Computed values

r2SCAN ΔSCF on r2SCAN+rVV10 geometries run on Br-terminated Si(100)-(2×1) (one Br per dimer atom), Mo atom (in Cl2MoO2; bonded to 2 O and 2 Cl, and to Br of the surface) of reacted MoO2Cl2 (turned into BrCl2MoO2 (with Br from the slab, on Si)), coverage 0.85 × 10¹⁴ cm⁻² (remark: not checked against measurements; other products may be lower; less sure for a transition metal in a compound) finished: initial-state ΔBE of Mo 3d5/2 (reference: Mo bonded to 2 O and 2 Cl in MoO2Cl2 vapor) = 0.55 eV